Calculated properties

In on Al's site near the interface of amorphous Al2O3 on bixbyite In2O3(001), 1.7 Å into the amorphous Al2O3 from interface 1, at a site bonded to 4 O, Fermi level at the VBM of bixbyite In2O3, against tetragonal In and fcc Al / HISS (remark: one site in one model; not converged with the cell's size; a hybrid's energy for a metal is a doubtful reference; not checked against measurements) / formation energy of the 0 charge state 3.71 eV
dangling bond on Si back-bonded to one Ge, one O and one Si near the interface between SiO2 and Si0.5Ge0.5(001) strained to the Si lattice, 0.7 Å into the Si0.5Ge0.5 from interface 2, total charge 0, reaction: Si• + HF → Si-F + H / LC-ωPBE (remark: one path at one site in one model; the released atom ends up bonded, not free; an end point may not be fully relaxed; more than one step, with one saddle converged; not checked against measurements) / energy at the top of the minimum-energy path relative to the unreacted neutral dangling bond and isolated HF 0.94 eV
one H sitting in an O vacancy of amorphous In-Sn oxide having In:Sn = 5:1, avg. over sites / DD-PBE0 (remark: a learned potential made the glass; not checked against measurements; some of its traps are shallow in r2SCAN, and may ionise in a larger cell; leaves out sites that trap nothing; at some sites another trap is over 1 eV lower) / (-1/+1) thermodynamic transition level below the conduction band edge -0.96 eV / CTL (+1/-1) depth from the CBM, including any downhill hop at each charge -1.17 eV
Al(N(CH3)2)3(ads) → Al(N(CH3)2)2(ads) + N(CH3)2(ads) on Ni2Al3(10-11), Al termination / rev-vdW-DF2 / d_TS(Al-N), breaking bond 2.92 Å / modulus of the imaginary harmonic frequency of the transition structure on a rigid slab 90 cm-1 / Bader charge on the adsorbate in the transition state (net) -1.18 e / ZPE difference between transition state and initial state -0.06 eV
surface reaction Al(CH3CH(CH2)CH3)3(ads) + RuCl4(ads) → Al(CH3CH(CH2)CH3)3Cl(ads) + RuCl3(ads) on Al-terminated RuAl(100) / rev-vdW-DF2 (remark: further bonds break past the saddle) / d_TS(Ru-Cl), breaking bond 3.24 Å / Al-Cl bond length in the transition state (forming bond) 4.12 Å / modulus of the imaginary harmonic frequency of the transition structure on a rigid slab 75 cm-1 / Bader charge on the adsorbate in the transition state (net) -3.71 e / ZPE difference between transition state and initial state -0.01 eV
amorphous indium gallium zinc oxide with an atomic ratio of In:Ga:Zn = 1:2:1, O atom (bonded to 1 In, 1 Ga and 1 Zn; 2.71 Å from the defect) at interstitial H (charge -1; as H on metal; nearest metals Ga at 1.6 Å, Zn at 2.1 Å, In at 2.8 Å, Zn at 3.0 Å and Zn at 3.2 Å) / HSE06 on r2SCAN geometries (remark: such values missed their lab check; a learned potential made the glass; usually not the lowest form at this charge) / ¹⁷O quadrupolar coupling constant C_Q 5.19 MHz
amorphous In-Ga-Zn oxide (In:Ga:Zn = 2:1:3), 12 O atoms (those within 4 Å of the defect) at an O vacancy (charge 0; the missing O was bonded to 1 In, 1 Ga and 1 Zn; nearest metals Ga at 1.7 Å, Zn at 1.7 Å, In at 2.2 Å, In at 3.0 Å and Zn at 3.3 Å) / r²SCAN (remark: not checked against measurements; a learned potential made the glass) / site-averaged initial-state O 1s CLBE shift relative to the same sites without the defect 0.03 eV
monoclinic HfO2 in P21/c, Lu on Hf's site next to Nb on Hf's site, charge -1, spin 1/2, about C1 symmetry, nucleus: Hf with 7 O at 2.01 to 2.27 Å, 3.4 Å from the atom with the most spin / r2SCAN on HSE06 geometries / integrated spin magnetization in the atom's Voronoi volume 0.008 electrons
wurtzite aluminum nitride, Al-site Sr, charge +2, spin 3/2, about Cs symmetry, nucleus: Sr with 5 N at 2.26 to 2.93 Å, part of the defect, 2.3 Å from the atom with the most spin / r2SCAN on HSE06 geometries (remark: the ground state is unsure; rough, as it's sensitive to the k-mesh) / C_Q(⁸⁷Sr) -25.2 MHz
substitutional chlorine impurity (Cl_O) in an amorphous oxide of Ga and Zn in the atomic ratio 1:2, avg. over sites / r²SCAN (remark: a learned potential made the glass; not checked against measurements) / Fermi level, counted upwards from the conduction band minimum, at which the ion takes two electrons and parts into a neutral O vacancy and a distant ion (charge +1) 0.28 eV
Cr adatom on Hf(0001) / GGA-PBEsol / shortest distance to an Hf atom at the most stable adsorption site 2.72 Å / perpendicular height over the clean surface's highest atom, in the most favorable site 2.01 Å / unsigned Hirshfeld spin moment of the adatom in its ground-state adsorption site 3.73 μB / energy in the hcp hollow less that in the fcc hollow 0.017 eV
low-density a-InGaZnO4 model with ρ = 5.24 g·cm⁻³, O atom (bonded to 4 In; 3.48 Å from the defect) at an O vacancy with one H 2.6 Å away (charge -1; as H on metal; the missing O was bonded to 2 In and 2 Zn; the metals nearest to the vacant site are In at 1.6 Å, In at 2.0 Å, Zn at 2.2 Å, Zn at 2.3 Å and Ga at 3.4 Å) / LAK on r2SCAN geometries (remark: such values missed their lab check; a learned potential made the glass; metals trap two of the electrons, and in HSE06 such forms are almost never as stable as charge +1) / ¹⁷O quadrupolar coupling constant C_Q -2.39 MHz